Compound	Space group	Case	Theory	Remark	Result	experiment
one additional Y atom in an amorphous SiOₓ network with x = 1.5	-	averaged over the lowest-energy site in each cell	PBEsol on r2SCAN geometries	not checked against measurements; the glass is a bond-switching model	ε(3+/+) − Ev 0.08 eV; ε(+/0) − Ev 1.80 eV	-
wurtzite ZnO	P63mc	Mo on Zn's site, net spin 0 μB at charge +4 and 1 μB at charge +3	HISS	an unsure charge correction; this method missed its lab check	ε(4+/3+) − Ev 0.61 eV; Ec − ε(4+/3+) 2.85 eV	-
Mo-site Ni paired with a neighbouring S vacancy in free-standing ML 2H-MoS2	-	-	r2SCAN+rVV10 + spin-orbit coupling	such values missed their lab check	ε(-/2-) − Ev 2.45 eV; Ec − ε(-/2-) -0.72 eV; vacuum-referenced (-1/-2) charge transition level -3.67 eV	-
cubic boron nitride	-	carbon dopant on a nitrogen site paired with a beryllium dopant on a boron site, ground-state structure at each charge state q	DD-r2SCAN	not checked against measurements	ε(0/-) − Ev 1.66 eV; pressure coefficient of the energy separation from the VBM up to the (0/-1) level -1 meV/GPa; ∂(E_CBM − ε(0/-1))/∂P 5 meV/GPa	-
hafnon (hafnium silicate)	-	nickel dopant on a hafnium site, net magnetization 2 μB (q = 0), 3 μB (q = -1)	DD-r2SCAN	-	ε(0/-) − Ev 1.85 eV; Ec − ε(0/-) 6.73 eV	-
cubic Sc2O3	Ia-3	K on Sc's site, on the 8a site with 6 O neighbours at a mean 2.12 Å	r2SCAN with HSE06 band edges + a polaron self-interaction correction	the host's gap may be too narrow	ε(-/2-) − Ev 1.38 eV; Ec − ε(-/2-) 4.31 eV	-
gallium antimonide (GaSb)	-	manganese at an interstitial site	r2SCAN+rVV10 with HSE06 band edges	an unsure finite-size correction; a lower state may be missing; spin-orbit coupling matters here, and is left out; less sure for a partly filled d or f shell	ε(2+/+) − Ev 0.45 eV; Ec − ε(2+/+) 0.43 eV	-
Al7 N8 Sc1	Cm, monoclinic	gold dopant on a scandium site, atomically ordered alloy	G0W0@r2SCAN + r2SCAN relaxation energies	spin-orbit coupling matters here, and is left out; less sure for a partly filled d or f shell; the host's gap may be too narrow; not converged with the cell's size; not checked against measurements	ε(-/2-) − Ev 3.12 eV	-
an adatom of Y on free-standing monolayer 1T-PtSe2	-	-	r2SCAN+rVV10 + spin-orbit coupling	the same atoms are lower as another defect; such values missed their lab check	ε(+/0) − Ev 0.20 eV; Ec − ε(+/0) 1.19 eV; vacuum-referenced (+1/0) charge transition level -5.55 eV; ε(0/-) − Ev 0.91 eV; Ec − ε(0/-) 0.49 eV; vacuum-referenced (0/-1) charge transition level -4.84 eV	-
an adatom of Al on free-standing monolayer GeS (puckered)	-	-	rev-vdW-DF2	such values missed their lab check	ε(2+/+) − Ev -0.86 eV; Ec − ε(2+/+) 2.51 eV; vacuum-referenced (+2/+1) charge transition level -6.02 eV	-
aluminum nitride (AlN)	-	rhenium dopant on an aluminum site, overall spin moment 1 μB when the defect charge is -1, 0 μB when it is -2, metastable arrangement when it is -1	r²SCAN	this method missed its lab check	ε(-/2-) − Ev 4.00 eV; Ec − ε(-/2-) 0.91 eV	-
alpha-tellurium dioxide	-	calcium dopant on a tellurium site	G0W0@r2SCAN + r2SCAN relaxation energies	the host's gap may be too narrow; the carriers probably lie mostly on the host's atoms; not converged with the cell's size; not checked against measurements	ε(0/2-) − Ev 1.38 eV	-
cadmium telluride (CdTe)	-	antimony dopant on a tellurium site	DD-RSH-CAM	spin-orbit coupling matters here, and is left out; a lower state may be missing; this method missed its lab check	ε(+/0) − Ev 0.21 eV; Ec − ε(+/0) 1.75 eV; ε(0/-) − Ev 0.60 eV; Ec − ε(0/-) 1.36 eV	CdTe (F-43m): defect level above the valence band = 0.29 eV (single crystal, for Sb, acceptor, Sb on Te site, high-temperature Hall effect), defect level above the valence band = 0.28 eV (single crystal, for Sb, acceptor, Sb on Te site, Hall effect)
anatase titanium dioxide	-	chromium dopant on a titanium site, net magnetization 1 μB (q = +1), 2 μB (q = 0)	r²SCAN	this method missed its lab check	ε(+/0) − Ev 0.97 eV; Ec − ε(+/0) 1.55 eV	-
interstitial Rh in amorphous In2O3	-	averaged over the lowest-energy site in each cell	HSE06 on r2SCAN geometries	not checked against measurements; a learned potential made the glass; charge or spin leaves the guest in some cells; an electronic state is unsure; a charge between them is left out, as it didn't stay on the guest; inside a band	ε(3+/-) − Ev 2.23 eV	-
Al1 Ga3 P4	P-43m, cubic	bismuth dopant on an aluminum site, atomically ordered alloy	r2SCAN with HSE06 band edges	spin-orbit coupling matters here, and is left out	ε(2+/+) − Ev 0.57 eV; Ec − ε(2+/+) 1.72 eV; ε(+/0) − Ev 1.20 eV; Ec − ε(+/0) 1.09 eV	-